Neutral interstitial Li (Li_i) in monoclinic GeO6Si2 (C2, monoclinic) (periodic cell with 36 atoms) was studied in GGA-PBEsol, where its net spin magnetisation per cell equals 0.926 μB and its highest spin moment of any atom equals 0.104 μB.
Within r²SCAN+D3(BJ), a neutral Sn vacancy in SnSi3C4 (P-43m) (64-atom cell) is found to have a net spin magnetisation per cell of 2 μB and a highest spin moment of any atom of 0.289 μB.
A neutral Zr vacancy (VZr) in tetragonal HfO4Zr (P-4m2, tetragonal) (periodic cell with 24 atoms) was studied in TPSS, where its net spin magnetisation per cell equals 4 μB and its highest spin moment of any atom equals 0.626 μB.
Within r²SCAN, a neutral Al antisite on the As site (AlAs) in B3 AlAs (periodic cell with 32 atoms) (remark: doubtful) is found to have a net spin magnetisation per cell of 2 μB.